Simulation summary

Ca2P2Se6 [P21/c]
functional: HSE06
theoretical bandgap energy: 3.2 eV

ZnI2 (zinc iodide) [P-4m2, #115]
functional: HSE06
theoretical bandgap energy: 3.5 eV
experiment: ZnI2 (I41/acd): band gap = 4.75 eV

Bi2NiSe [R-3m, #166]
functional: r²SCAN
theoretical bandgap energy: 0.0 eV

chalcopyrite CdSiAs2 [I-42d]
functional: HSE06
theoretical bandgap energy: 1.5 eV
experiment: band gap = 1.55 eV (chalcopyrite)